| formula | symmetry | system | method | remark | result |
|---|---|---|---|---|---|
| w-AlN | - | As_N, charge +1, spin 1/2, about C3v symmetry, nucleus: N with 4 Al at 1.85 to 1.90 Å, 3.1 Å from the atom with the most spin, mean of 3 alike | HSE | - | ¹⁴N principal hyperfine coupling constant (smallest in magnitude) 4.74 MHz; principal component of A(¹⁴N) with the second-largest magnitude 4.79 MHz; largest-magnitude principal value of the ¹⁴N hyperfine tensor 15.6 MHz; part of the ¹⁴N hyperfine constant a_iso due to core-electron spin polarization -3.46 MHz |
| free-standing θ-Al2O3(100) slab (C2/m) with 3 cation layers | - | Miller indices referred to a 11.8 × 2.9 × 5.6 Å cell, clean surface | r2SCAN+rVV10 | not checked against measurements; the k-mesh can miss a band edge | higher of the two faces' vacuum levels minus the valence band edge energy 8.51 eV; ionization potential (IP) at the face with the lower vacuum level 5.86 eV; electron affinity (EA) at the higher-vacuum-level face 4.62 eV; lower-vacuum-level-side electron affinity 1.97 eV; calculated electronic band gap (counting any surface states) 3.89 eV |
| gaseous MnI3⁺ | - | sextet, rearranged, cation of: manganese triiodide | ωB97X-D3(BJ) | - | charge on the Mn atom from Hirshfeld population analysis (HPA) 0.42 e; minimum Hirshfeld atomic charge q(I) -0.07 e; most positive I net atomic charge by Hirshfeld partitioning 0.32 e; Hirshfeld spin density on Mn 4.67; lowest Hirshfeld spin population among the iodine atoms 0.08; max. Hirshfeld spin on any one I atom 0.18 |
| hcp-Ru (21-31) twin boundary (solute: Ta) | - | substitutional at Ru site, 3.21 solute atoms/nm² | r²SCAN | - | shortest Ta–Ru interatomic distance 2.54 angstrom; Bader partial charge on the Ta solute 1.41 e; GB expansion along the plane normal, referenced to the clean GB 0.11 angstrom |
| bond-breaking step HCOOH* → COOH* + H* on chlorine-precovered molybdenum (110), 5.3 Cl nm⁻² | - | A = 1.12 nm² | harmonic transition-state theory on optB88-vdW//rev-vdW-DF2 | the same calculation in rev-vdW-DF2 missed its lab check on clean surfaces' barriers; the barrier may be too high, as the path starts above the reactants' lowest state; the layer rearranges into a higher form than its reference, and a lower one may exist | log10 of the reverse rate coefficient in s⁻¹ per surface site at 300 °C, for unit coverages of the reacting species 4.8 |
| titanium incorporated on the nickel sublattice at the Σ5 (310) symmetric tilt grain boundary about [001] in CsCl-type NiAl | - | 1.29 at/nm² of solute | LDA + Landauer transport | the same calculation in r2SCAN missed its lab check on pure metals' clean boundaries; what a magnetic solute adds depends strongly on the functional; the functionals differ on the solute's moment; may not be converged; its magnetic state is unsure | spin-up specific resistance 1.90 fΩ m²; specific resistance, ↓ spin channel only 1.90 fΩ m² |
| a parallel bilayer of BN sliding from Ab Bc to Ab Ca stacking | - | under a vertical pressure of 1 GPa, sites lettered from the bottom, anions in capitals | rev-vdW-DF2 | not checked against measurements; sensitive to the choice of valence shells | shear domain-wall energy per unit length in the FK model 0.803 eV/nm; γDW (tensile, Frenkel-Kontorova) 1.286 eV/nm; width of a tensile stacking boundary according to the Frenkel-Kontorova model 9.73 nm |
| Co segregated at the Σ5 (210)[001] symmetric tilt grain boundary in fcc Rh | - | one solute per 0.81 nm² of boundary area | GGA-PBEsol | only its sign in r2SCAN was checked against measurements | Rice-Wang embrittlement energy per solute atom, signed negative for embrittlers and positive for cohesion enhancers, solute not redistributed after cleavage 0.31 eV |
| amorphous oxide with a metal composition of In:Ga:Zn = 1:1:4 | - | O atom (bonded to 3 In and 1 Zn; 3.06 Å from the defect) at an O vacancy (charge +2; the missing O was bonded to 2 In and 2 Zn; nearest metals Zn at 2.4 Å, In at 2.4 Å, In at 2.4 Å, Zn at 2.9 Å and Zn at 3.4 Å) | LAK on r2SCAN geometries | such values missed their lab check; a learned potential made the glass | nuclear quadrupole coupling constant C_Q of ¹⁷O -2.87 MHz |
| gaseous (SiMe2OMe)2O | - | name: 1,3-dimethoxytetramethyldisiloxane | ωB97M-V//ωB97X-D3(BJ) | not checked against measurements; spin-contaminated; the ion is at best metastable | vertical photodetachment energy of the anion (loosely associated fragments) 4.17 eV |
| pair of neutral Cl and Pt atoms in vacuum | - | lowest state found, E_int/Vnn, with Vnn the nuclear repulsion energy | scalar-relativistic r2SCAN | not checked against measurements; lacks spin-orbit coupling, which matters here | screening function at r = 1.6 Å 0.000291; screening function at r = 1.8 Å -0.000167; screening function at r = 2 Å -0.000356 |
| TiN | Fm-3m | Ru on Ti's site | r²SCAN | - | Bader charge on Ru 0.98 e; μ(Ru) 0.0 μ_B; Ω_rel 0.7 Å³; minimum Ru-N distance 2.15 angstrom |
| an O vacancy in amorphous InGaZnO4 (cooled at 3 K/ps) | - | 168-atom sample no. 3 | HISS + transition-state theory with r2SCAN prefactors | a learned potential made the glass; not checked against measurements | lg(D / cm² s⁻¹) at 100 °C, Fermi level at EC, with trapping at charge 0 -25.0; lg(D / cm² s⁻¹) at 200 °C, Fermi level at EC, with trapping at charge 0 -19.8; lg(D / cm² s⁻¹) at 300 °C, Fermi level at EC, with trapping at charge 0 -16.4; lg(D / cm² s⁻¹) at 400 °C, Fermi level at EC, with trapping at charge 0 -14.1 |
| gas-phase dissociative electron attachment e⁻ + AlMe2(hfac) → AlMe2 + hfac⁻ | - | hfac: hexafluoroacetylacetonato | r2SCAN-D4//ωB97X-D3(BJ) | not checked against measurements | thermodynamic threshold energy at 0 K 1.87 eV |
| dissociative (e,2e) reaction of gas-phase TiF4(OH2) leading to neutral TiF3(OH2) and the F⁺ ion | - | - | B2GP-PLYP-D3(BJ)//ωB97X-D3(BJ) | not checked against measurements | thermodynamic threshold energy at 0 K 22.81 eV |
| tetragonal HfO2:Si (P42/nmc, Si at 6.25% of cations) | - | in-plane lattice fixed to the polar phase's (111) plane at 0% biaxial strain, most stable orientation of this phase, one Hf30Si2O64 special quasirandom structure | GGA-PBEsol | the same calculation in r2SCAN+rVV10 missed its lab check; the tetragonal cell is distorted, and is tetragonal only on average | total energy relative to the ferroelectric orthorhombic (Pca2_1) film -5.6 meV per formula unit |
| amorphous TiO2 | - | reaction Ti-O + NH3 → Ti-NH2 + H-O of one molecule with one Ti-O bond, at one 1.79 Å bond picked for a low product, with the attacked Ti bonded to 5 O, and the leaving O to 2 Ti at an angle of 138° to the bond | r2SCAN+rVV10 | a learned potential made the glass; other bonds change too | zero-point shift in the energy of the molecular precursor state at the bond (free gas and empty glass as reference) 0.14 eV |
| a-Ta2O5 | - | reaction Ta-O + H2O → Ta-OH + H-O of one molecule with one Ta-O bond, attack at the Ta of one TaO6 unit, 2.07 Å bond taken as typical, leaving O shared by 3 Ta at 106° and 106° to this bond | r2SCAN on r2SCAN+rVV10 geometries | the same calculation in r2SCAN+rVV10 missed its lab check on reaction energies; a learned potential made the glass; other bonds change too; the search is unsure in glasses with a metal; the attacked bond doesn't fully break | E(product) − E(empty glass) − E(free molecule) 0.67 eV |
| gas-phase reaction GaMe2(vinyl) → GaHMe2 + C2H2 | - | - | CCSD(T)//PBE0-D3(BJ) | not checked against measurements | heat of reaction at 298 K (ΔH, negative if exothermic) 168.9 kJ/mol |
| hydrogenated amorphous silicon carbonitride (SiCN:H) with 39% H (modelled as Si36N22C28H54) | - | reaction Si-H + H2S → Si-SH + H2 of one molecule with one Si-H bond, at one 1.49 Å bond picked as typical, with the attacked Si bonded to H at 1.49, N at 1.74, N at 1.75 and C at 1.88 Å, and the leaving H to 1 Si | r2SCAN on r2SCAN+rVV10 geometries | barely checked against measurements; the glass is a bond-switching model; probably about 0.2 eV too low, to judge by coupled cluster on molecules | energy of the transition state with respect to the separated reactants (free molecule and glass) 2.25 eV; Ea (from the molecule's lowest state next to the bond) 2.16 eV |
| aqueous half-reaction [SnF3(OH)3]²⁻ + 2 H⁺ + 2 e⁻ ⇌ [SnF3(OH)]²⁻ + 2 H2O | - | - | ωB97M-V/SMD//B3LYP-D4 with 12 explicit outer waters | the method's mean absolute error on like measurements is 0.19 V | standard electrode potential relative to the standard hydrogen electrode (SHE) 0.01 V |
| HfSi | Pnma | 0.2 atomic percent excess hafnium | r2SCAN + dilute-defect thermodynamics | this method missed its lab check on diffusion in compounds; a lower path may exist | effective activation energy for Hf vacancy-mediated diffusion along the a axis at 300 °C (formation + migration) 8.40 eV; apparent a-axis diffusion activation energy at 300 °C, Si antisite–vacancy complex mechanism, formation plus migration 15.51 eV; Q_eff for a-axis diffusion via divacancies at 300 °C, E_f + Em 6.08 eV; effective activation energy for Hf interstitial-mediated diffusion along the a axis at 300 °C (formation + migration) 7.83 eV |
| 180° domain wall parallel to (11-20) in GaN (wurtzite, P6_3mc) | - | inversion domain wall, armchair type | r2SCAN+rVV10 | not checked against measurements | domain wall energy density 398.5 mJ/m²; domain-wall migration barrier per unit area 317.5 mJ/m²; lattice depinning field of the domain wall moving as a whole, 0 K 27 MV/cm; ΔP across the domain wall 268.4 μC/cm² |
| monoclinic ZrO2 | P21/c | F_i–H_i pair, charge +1, spin 1/2, about C1 symmetry, nucleus: Zr with 7 O at 2.05 to 2.28 Å, 4.29 Å from the atom with the most spin | HSE | the isotropic part is numerically unsure by about 3 MHz; the isotropic part lacks core polarization | isotropic ⁹¹Zr HFCC -9.37 MHz |
| gaseous InH2F | - | name: fluorodihydridoindium | ωB97M-V//ωB97X-D3(BJ) | not checked against measurements | VIE 11.43 eV; adiabatic ionization energy (rearranged cation) 8.24 eV; electron affinity (vertical) 0.23 eV; adiabatic electron affinity 0.85 eV; VDE (anion) 1.73 eV |
| gaseous MoH(CO)4 | - | name: tetracarbonylhydridomolybdenum | binary-encounter-Bethe (BEB) theory on Hartree-Fock orbitals with an ωB97M-V threshold | not checked against measurements; its ionization threshold is unsure; Hartree-Fock's electronic state may differ from DFT's | ionization rate constant Kiz for Maxwellian electrons at Te = 2 eV 6.1e-16 m³/s; ionization rate constant Kiz for Maxwellian electrons at Te = 3 eV 3.8e-15 m³/s; ionization rate constant Kiz for Maxwellian electrons at Te = 5 eV 2e-14 m³/s; ionization rate constant Kiz for Maxwellian electrons at Te = 10 eV 1e-13 m³/s |
| C | Fd-3m | Os_C, lowest formation energy configuration for each q | HSE | - | hydrostatic strain-induced shift in formation energy for charge state q = -1 at ΔV/V = -1.5%, with EF at the valence band maximum 636 meV; hydrostatic strain-induced shift in formation energy for charge state q = -1 at ΔV/V = +1.5%, with EF at the valence band maximum -620 meV; change in defect formation energy at -2% biaxial strain in the (001) plane, most favorable orientation, charge state -1, Fermi level at the VBM 1340 meV; ΔE_form (-1% strain, uniaxial stress ∥ [110], q = -1, EF at VBM, most stable orientation) 292 meV; ΔE_form (+1% strain, uniaxial stress ∥ [110], q = -1, EF at VBM, most stable orientation) -454 meV |
| methylated amorphous SiO2 as a model for SiOCH, with 2.8 Si–CH3 nm⁻² and 1.4 OH nm⁻² | - | hexanethiol adsorbed, supercell area of 1.45 nm² | transition-state theory on HSE06-D3(BJ)//r2SCAN+rVV10 | not checked against measurements; one patch of a glass that a learned potential made; the slab may have a lower form | Arrhenius E_des for intact molecular desorption at 250 °C 0.87 eV; log10 of the molecular desorption rate constant in s⁻¹ at 150 °C 7.3; log10 of the molecular desorption rate constant in s⁻¹ at 250 °C 9.3; log10 of the molecular desorption rate constant in s⁻¹ at 350 °C 10.6; log10 of the molecular desorption rate constant in s⁻¹ at 450 °C 11.6 |
| reaction Al(acac)* → Al* + acac* on Al/Co-terminated CoAl(110) | - | acac: acetylacetonate | harmonic transition-state theory on r2SCAN+rVV10//rev-vdW-DF2 | the same calculation in rev-vdW-DF2 missed its lab check on barriers; the slab's lower magnetic state isn't used | log10 of the forward rate constant in s⁻¹ at 200 °C -7.5; log10 of the forward rate constant in s⁻¹ at 300 °C -4.0; log10 of the forward rate constant in s⁻¹ at 400 °C -1.6; log10 of the reverse rate coefficient in s⁻¹ per surface site at 300 °C, for unit coverages of the reacting species 4.5 |
| Si DB with Si_2O backbonding near the Al2O3/Si(001) interface | - | 0.6 Å into the Si from interface 1, the upper (001) face of Si against Al2O3, total charge 0, reaction: Si-H + H2O → Si-OH + H2 | RPBE | one path at one site in one model; not checked against measurements | barrier for the forward reaction 1.22 eV; activation energy of the reverse reaction 1.20 eV; reaction energy 0.02 eV |
| reaction Ta(N(CH3)2)(NH2)* → Ta(N(CH3)2)* + NH2* on N-terminated ε-TaN(10-11) | - | - | r2SCAN+rVV10//rev-vdW-DF2 | the same calculation in rev-vdW-DF2 missed its lab check | transition-state energy relative to the adsorbed reactant 0.89 eV |
| pristine iridium (111) substrate | - | O atom (in CO; bonded to C; one of 2 alike) of reacted Mo(CO)6 (split into C4MoO4 (on Ir) and 2 × CO (on Ir)), adsorbed at an areal density of 0.98/nm² | RPBE ΔSCF on r2SCAN+rVV10 geometries | its lab check passed, but had no case like this; other products may be lower | O 1s binding energy (referenced to the Fermi level, calibrated to one measured line) 532.00 eV |